crystal; system; functional; remark; ⁶⁷Zn C_Q [MHz]
a-InGaZnO4 (low density, 4.75 g/cc); Zn atom (bonded to 4 O at 1.94 to 2.01 Å), undefected host, quenched structure no. 5; HSE06 on r²SCAN geometries; "such values missed their lab check; a learned potential made the glass"; -14.8